Simulation summary

Within r2SCAN+rVV10, the etch step *NH + HF(g) → F (on 1 Al) + *NH-H (HF splitting its H-F bond) on AlN(10-10), with one OH on each top Al and one H on each top N (0.93 nm² cell) (remark: the surface is metastable, as it has a lower form) is found to have a N-H separation at the saddle point (bond formed in the reaction) of 1.15 Å, a F-H separation at the saddle point (bond broken in the reaction) of 1.31 Å and a lower bound on the imaginary frequency of the transition state of 190 cm^-1.